Computed values

According to RPBE, Ge dangling bond with two Ge and one O back bonds near the Ge(001)/GeO2 interface (0.9 Å into the Ge from interface 1, total charge 0, reaction: Ge-H + NH3 → Ge-NH2 + H2) (remark: one path at one site in one model; the bonds that change differ from those named; an end point may not be fully relaxed; may include a change elsewhere in the stack; the path dips below its start; not checked against measurements) has a reaction energy of -0.49 eV. According to DFT (r2SCAN), a Si dangling bond (three O back bonds) near the SiO2/Si(001) interface (model 3) (3.6 Å into the amorphous SiO2 from interface 2, total charge 0, reaction: Si-H + NH3 → Si-NH2 + H2) (remark: one path at one site in one model; the reactants have a lower arrangement; the products have a lower arrangement; not checked against measurements) has a reaction energy of -0.29 eV.